DFT results

Crystal  System  Method  Remark  Solution energy (from the free gas, negative if bound) [eV]
porous organosilicate glass (SiCOH) with two methyl groups to three Si (modelled as Si27C18O45H54)  one NO molecule, at one cell's lowest site, centred 2.78 Å from the nearest atom of the undisturbed glass, closest contact O to H 2.70 Å  r2SCAN on r2SCAN+rVV10 geometries  not checked against measurements; the glass is a bond-switching model; the search can miss sites where the gas takes an electron or reacts  -0.09